Calculated properties

formula, space group, case, theory, remark, result
AlSb, F4̄3m, "P_Al, neutral point defects, number density 1·10²⁰ cm⁻³", r2SCAN + T-matrix and Boltzmann transport, this method missed its lab check, lattice thermal conductivity at 300 K (with only the defect's mass change) 62.4 W/(m K); lattice thermal conductivity at 300 K (with only the defect's force-constant change) 19.6 W/(m K)
zincblende SiC, -, "Zn_C, 1E20 defects/cm3 of charge +4, Zn shifted off its lattice site (interstitial-like, adjacent vacancy), phonon scattering by carriers not included", r2SCAN + T-matrix and Boltzmann transport, this method missed its lab check on dopants that give free carriers; may not be converged in the phonon mesh, lattice thermal conductivity at 300 K (with only the defect's mass change) 252 W/(m K)
wurtzite AlN, -, "Bᵢ, charge state +3, free-carrier scattering neglected, defect concentration 1 × 10²⁰ cm⁻³, directionally averaged", r2SCAN + T-matrix and Boltzmann transport, this method missed its lab check on dopants that give free carriers; the defect's scattering is probably a little low, lattice thermal conductivity at 300 K (free paths limited by boundaries to 20 nm) 23.8 W/(m K); lattice thermal conductivity at 300 K (free paths limited by boundaries to 100 nm) 43.9 W/(m K); lattice thermal conductivity at 300 K (free paths limited by boundaries to 1000 nm) 75.5 W/(m K)
zinc-blende AlP, F-43m, "N on P's site, neutral, 1e20 defects/cm³", r2SCAN + T-matrix and Boltzmann transport, this method missed its lab check, lattice thermal conductivity at 300 K (with only the defect's mass change) 92.5 W/(m K); lattice thermal conductivity at 300 K (with only the defect's force-constant change) 75.3 W/(m K)
β-Ga₂O₃, -, "Sc_Ga, 1 × 10²⁰ charge-neutral defects per cm³ on octahedral gallium sites, a axis longest and b axis shortest", PBEsol (partly with r2SCAN force constants) + T-matrix and Boltzmann transport, the same calculation in r2SCAN missed its lab check, lattice thermal conductivity at 300 K (along a) 12.4 W/(m K); lattice thermal conductivity at 300 K (along b) 20.7 W/(m K); lattice thermal conductivity at 300 K (perpendicular to a and b) 16.3 W/(m K)
zinc-blende GaAs, F-43m, "P on As's site, neutral", r2SCAN + T-matrix and Boltzmann transport, this method missed its lab check, lattice thermal conductivity at 300 K (1e17 defects/cm³) 42.6 W/(m K); lattice thermal conductivity at 300 K (1e18 defects/cm³) 42.5 W/(m K); lattice thermal conductivity at 300 K (1e19 defects/cm³) 41.9 W/(m K); lattice thermal conductivity at 300 K (1e20 defects/cm³) 37.3 W/(m K); lattice thermal conductivity at 300 K (1e21 defects/cm³) 23.2 W/(m K)
cubic GaP, -, "Znᵢ, charge state +2, free-carrier scattering neglected", PBEsol (partly with r2SCAN force constants) + T-matrix and Boltzmann transport, the same calculation in r2SCAN missed its lab check on dopants that give free carriers; the defect's scattering is probably a little low, lattice thermal conductivity at 300 K (1e17 defects/cm³) 96.4 W/(m K); lattice thermal conductivity at 300 K (1e18 defects/cm³) 92.1 W/(m K); lattice thermal conductivity at 300 K (1e19 defects/cm³) 71.0 W/(m K); lattice thermal conductivity at 300 K (1e20 defects/cm³) 37.3 W/(m K); lattice thermal conductivity at 300 K (1e21 defects/cm³) 16.1 W/(m K)
alpha-Al₂O₃, -, "Zr_Al, q = +1, n_def = 1 × 10²⁰ cm⁻³, no scattering by free carriers", PBEsol (partly with r2SCAN force constants) + T-matrix and Boltzmann transport, the same calculation in r2SCAN missed its lab check on dopants that give free carriers; the defect's scattering is probably a little low, lattice thermal conductivity at 300 K (perpendicular to c) 26.9 W/(m K); lattice thermal conductivity at 300 K (along c) 26.5 W/(m K)
ZnInGaO₄, R3m, "As_In, ordered cell, neutral defect density 1e20 cm⁻³", PBEsol (partly with r2SCAN force constants) + T-matrix and Boltzmann transport, "the same calculation in r2SCAN missed its lab check; the real, disordered material conducts heat much less well", lattice thermal conductivity at 300 K (perpendicular to c) 21.1 W/(m K); lattice thermal conductivity at 300 K (along c) 15.5 W/(m K)
wurtzite GaN, -, "As_N, spin-1/2 defect with q = +1, phonon-electron scattering omitted, mean over crystal directions", r2SCAN + T-matrix and Boltzmann transport, "this method missed its lab check on dopants that give free carriers; the defect's scattering is probably a little low; leaves out scattering by the defect's spin or reorientation; rough, as its electronic state depends on the k-points; sensitive to a small gap between the defect's levels", lattice thermal conductivity at 300 K (1e17 defects/cm³) 240 W/(m K); lattice thermal conductivity at 300 K (1e18 defects/cm³) 233 W/(m K); lattice thermal conductivity at 300 K (1e19 defects/cm³) 188 W/(m K); lattice thermal conductivity at 300 K (1e20 defects/cm³) 89.1 W/(m K)
wurtzite ZnO, P6₃mc, "As_Zn, defects of charge +1, no scattering by free electrons or holes, mean over crystal directions", PBEsol (partly with r2SCAN force constants) + T-matrix and Boltzmann transport, "the same calculation in r2SCAN missed its lab check on dopants that give free carriers; the defect's scattering is probably a little low; rough, as an atom is too loosely held to be harmonic; rough, as it relaxed to another structure than r2SCAN's; that move may be an artifact of one k-point", lattice thermal conductivity at 300 K (1e17 defects/cm³) 46.1 W/(m K); lattice thermal conductivity at 300 K (1e18 defects/cm³) 43.9 W/(m K); lattice thermal conductivity at 300 K (1e19 defects/cm³) 35.2 W/(m K); lattice thermal conductivity at 300 K (1e20 defects/cm³) 17.7 W/(m K); lattice thermal conductivity at 300 K (1e21 defects/cm³) 4.47 W/(m K)
wurtzite BeO, -, "Liᵢ, q = +1, n_def = 1 × 10²⁰ cm⁻³, no scattering by free carriers", HSE06 (partly with r2SCAN force constants) + T-matrix and Boltzmann transport, the same calculation in r2SCAN missed its lab check on dopants that give free carriers; the defect's scattering is probably a little low, lattice thermal conductivity at 300 K (perpendicular to c) 258 W/(m K); lattice thermal conductivity at 300 K (along c) 248 W/(m K)